DFT results

EAM (force field) predicts that AgCuAl₂ [R3m] (ε_biax = +1% in the (11-20) plane) has an energy relative to the unstrained cell of 1.521 meV/atom and a mean in-plane stress, positive in tension of 1.535 GPa.
DFT (PBEsol) gives α-Ge₃N₄ (ε_biax = -1% in the (0001) plane) an energy relative to the unstrained cell of 2.742 meV/atom and a mean in-plane stress, positive in tension of -3.488 GPa.
PET-OMAD-S (machine-learned potential) gives TiSi₃O₈ [Cmmm] (ε_biax = -1.6% in the (100) plane) an energy relative to the unstrained cell of 9.321 meV/atom and a mean in-plane stress, positive in tension of -11.38 GPa.
DFT (PBEsol) gives Hg5S3Se2 [R3m] (-1% biaxial strain in the (0001) plane) an energy relative to the unstrained cell of 1.518 meV/atom and a mean in-plane stress, positive in tension of -0.873 GPa.
PET-MAD-S 1.6 (machine-learned potential) gives calcite-type GaBO₃ (ε_biax = +1% in the (10-10) plane) an energy relative to the unstrained cell of 2.022 meV/atom and a mean in-plane stress, positive in tension of 3.651 GPa.
DFT (PBEsol) gives ZrSi₂O₆ [C222] (ε_biax = -2.4% in the (001) plane) an energy relative to the unstrained cell of 6.055 meV/atom and a mean in-plane stress, positive in tension of -2.294 GPa.
DFT-LDA predicts that GaAlNP [P3m1] (ε_[11-20] = +1.2%, uniaxial) has an energy relative to the unstrained cell of 0.937 meV/atom and a uniaxial stress, positive in tension of 1.625 GPa.
MACE-MPA-0 (machine-learned potential) gives CoPt₂NiSi₄ [Pm] (ε_biax = +1.5% in the (001) plane) an energy relative to the unstrained cell of 4.719 meV/atom and a mean in-plane stress, positive in tension of 3.635 GPa.
PET-MAD-S 1.6 (machine-learned potential) predicts that ordered InGa₀.₅Al₀.₅Se₃ [R3] (uniaxially strained by -1.5% along [11-20], zero transverse strain) has an energy relative to the unstrained cell of 1.919 meV/atom and a uniaxial stress, positive in tension of -1.781 GPa.
MACE-MPA-0 (machine-learned potential) predicts that a two-dimensional structure of VSnS₂Se₂ (uniaxial strain ε_yy = -1.5%, y in-plane and ⊥ shortest lattice vector) has an energy relative to the unstrained cell of 1.359 meV/atom and a uniaxial stress, positive in tension of -0.762 N/m.
DFT (PBE) predicts that AuAgZn₂ [Fm-3m] (ε_biax = +1.6% in the (001) plane) (remark: doubtful) has an energy relative to the unstrained cell of -0.894 meV/atom.
CHGNet 0.3.0 (machine-learned potential) gives kesterite-type Cu₂ZnGeSe₄ (ε_biax = -1.5% in the (100) plane) an energy relative to the unstrained cell of 0.762 meV/atom and a mean in-plane stress, positive in tension of -0.380 GPa.
PET-OMAD-S (machine-learned potential) predicts that NbSiC₂ [P3m1] (ε_biax = +1% in the (0001) plane) has an energy relative to the unstrained cell of 2.591 meV/atom and a mean in-plane stress, positive in tension of 3.364 GPa.
DFT-LDA gives ordered In₀.₂₅Ga₀.₇₅Se₀.₅S₀.₅ [P3m1] (ε_[1-100] = +3%, uniaxial) an energy relative to the unstrained cell of 5.445 meV/atom and a uniaxial stress, positive in tension of 2.494 GPa.
bond-order (force field) gives ordered Cd₀.₅Zn₀.₅Te [Pmm2] (ε_biax = +1% in the (001) plane) an energy relative to the unstrained cell of 1.052 meV/atom and a mean in-plane stress, positive in tension of 0.549 GPa.
r2SCAN+rVV10 predicts that TiRu2IrO8 [P2/m] (+1.6% uniaxial strain along [100]) (remark: doubtful: it includes the strain energy of another functional's geometry) has an energy relative to the unstrained cell of 2.579 meV/atom.
MACE-MPA-0+D3(BJ) (machine-learned potential) predicts that hexagonal H₂CdO₂ (+1% equibiaxial strain in (0001), other strain components zero) has an energy relative to the unstrained cell of 1.021 meV/atom and a mean in-plane stress, positive in tension of 1.597 GPa.
MACE-MPA-0+D3(BJ) (machine-learned potential) predicts that Mo2SSe2Te [P3m1] (-1.5% uniaxial strain along [0001]) has an energy relative to the unstrained cell of 0.817 meV/atom and a uniaxial stress, positive in tension of -0.874 GPa.
rigid-ion Morse (force field) predicts that Ruddlesden-Popper Ba₂SnO₄ (ε_biax = -1.5% in the (110) plane) has an energy relative to the unstrained cell of 5.181 meV/atom and a mean in-plane stress, positive in tension of -3.484 GPa.
PET-OMat-S (machine-learned potential) predicts that CsCl-type RuSi [Pm-3m] (ε_biax = -2% in the (001) plane) has an energy relative to the unstrained cell of 18.09 meV/atom and a mean in-plane stress, positive in tension of -11.69 GPa.
PET-OMAD-S+D3(BJ) (machine-learned potential) gives SrTiO3 [P4/mbm] (+0.8% biaxial strain in the (110) plane) an energy relative to the unstrained cell of 1.799 meV/atom and a mean in-plane stress, positive in tension of 3.049 GPa.
DFT (PBE) predicts that Co₂SSb₂O [Pm] (ε_biax = +1.5% in the (010) plane) has an energy relative to the unstrained cell of 4.325 meV/atom and a mean in-plane stress, positive in tension of 2.816 GPa.
EAM (force field) gives CoAgCu₂ [C2/m] (ε_biax = +2% in the (001) plane) an energy relative to the unstrained cell of 1.775 meV/atom and a mean in-plane stress, positive in tension of 0.978 GPa.
non-SCC DFTB (tight binding) predicts that low cristobalite (SiO₂) (+2% equibiaxial strain in (100), other strain components zero) has an energy relative to the unstrained cell of 1.622 meV/atom and a mean in-plane stress, positive in tension of 0.970 GPa.
PET-OMAD-S (machine-learned potential) gives matlockite (PbFCl) [P4/nmm] (-3% equibiaxial strain in (100), other strain components zero) an energy relative to the unstrained cell of 14.51 meV/atom and a mean in-plane stress, positive in tension of -4.230 GPa.
PET-MAD-S 1.6+D3(BJ) (machine-learned potential) predicts that ordered MoS₁.₅Se₀.₅ [P3m1] (uniaxially strained by -3% along [0001], zero transverse strain) has an energy relative to the unstrained cell of 3.216 meV/atom and a uniaxial stress, positive in tension of -1.956 GPa.
DFT-LDA predicts that BiSbTe₃ [R3m] (+2.25% [11-20]/[1-100] shear strain) has an energy relative to the unstrained cell of 1.647 meV/atom and a shear stress of 0.731 GPa.
MACE-MPA-0 (machine-learned potential) gives ordered Cd₀.₄Zn₀.₆Se₀.₂Te₀.₈ [R3m] (uniaxially strained by -2.4% along [1-100], zero transverse strain) an energy relative to the unstrained cell of 4.018 meV/atom and a uniaxial stress, positive in tension of -1.736 GPa.
DFT (PBEsol) gives rock-salt YbSe [Fm-3m] (+3% equibiaxial strain in (001), other strain components zero) (remark: 4f levels left out) an energy relative to the unstrained cell of 19.71 meV/atom and a mean in-plane stress, positive in tension of 3.998 GPa.
MACE-MPA-0 (machine-learned potential) predicts that CdZnSSe [Pmm2] (+1.5% biaxial strain in the (100) plane) has an energy relative to the unstrained cell of 3.456 meV/atom and a mean in-plane stress, positive in tension of 1.475 GPa.
DFT-LDA gives ferroelectric NaNO₂ (ε_[010] = +1.6%, uniaxial) an energy relative to the unstrained cell of 0.513 meV/atom and a uniaxial stress, positive in tension of 1.023 GPa.
DFT (PBE) predicts that ZnSiO₃ [Ibam] (ε_biax = -0.75% in the (001) plane) has an energy relative to the unstrained cell of 0.842 meV/atom and a mean in-plane stress, positive in tension of -1.044 GPa.